DFT results

Hf2MnPd9 [P4/mmm] was studied in r²SCAN, where its principal EFG component Vzz at the Hf site equals -0.39 ×10²¹ V/m², its EFG asymmetry parameter η at the Hf site equals 0.00, its size of the Hf NMR quadrupolar coupling CQ equals 31.9 MHz, its highest-frequency Hf NQR line equals 6.84 MHz, its principal EFG component Vzz at the Mn site equals 0.48 ×10²¹ V/m² and its EFG asymmetry parameter η at the Mn site equals 0.00.